Calculated properties

Within PBEsol0, Ba3TiO5 [I4/mcm] is found to have a calculated energy gap of 4.7 eV.

BAlP2 [R3m] was studied in PBEsol, where its calculated energy gap equals 0.4 eV.

LuFe6Ge3Si3 [P-6m2] (+2.4% uniaxial strain along [0001], other dimensions held) was studied in PBEsol, where its calculated energy gap equals 0.0 eV.

Within HSE06@PBE, Cs3BiSbBr9 [P3m1] (+2.4% uniaxial strain along [1-100]) is found to have a calculated energy gap of 3.0 eV.

Ge2Sc2Te5 [P-3m1] (+2% uniaxial strain along [1-100]) was studied in HSEsol, where its calculated energy gap equals 1.0 eV.

Ba3Nb2SnO9 [P4/mmm] (at 4 GPa) was studied in r2SCAN, where its calculated energy gap equals 0.0 eV.

Within HSE06@PBE, a sheet of SnCdSe2 (+1.5% uniaxial strain along a shortest lattice vector) is found to have a calculated energy gap of 1.9 eV.

Within HSE06@PBE, gallium(II) telluride [R3m] is found to have a calculated energy gap of 0.9 eV. Experiment gives GaTe (C2/m) a band gap of 1.69 eV (298 K).

CsLaS2 [R-3m] (+1% biaxial strain in the (0001) plane) was studied in r2SCAN+SOC, where its calculated energy gap equals 2.8 eV.

Within TPSS, titanium monosilicide [Cmmm] (+1.6% uniaxial strain along [001]) is found to have a calculated energy gap of 0.0 eV. Experimentally, unstrained TiSi (Pnma) has a band gap of 0 eV (metallic, no gap).

Within BLYP, IrPtGeSi [Pm] (+1.5% biaxial strain in the (001) plane) is found to have a calculated energy gap of 0.0 eV.

Cs4Au6S5 [P31m] was studied in HSE06, where its calculated energy gap equals 3.2 eV.

A sheet of MoSSe (-1% biaxial strain in its plane) was studied in GLLB-SC, where its calculated energy gap equals 2.3 eV.

TaGaP [P-62m] (+1% uniaxial strain along [0001]) was studied in PBE, where its calculated energy gap equals 0.0 eV.

Within PBEsol+U, ZrWO5 [I4mm] is found to have a calculated energy gap of 1.2 eV.

MoFeSn [P6_3/mmc] (-1% biaxial strain in the (0001) plane) was studied in PBEsol, where its calculated energy gap equals 0.0 eV.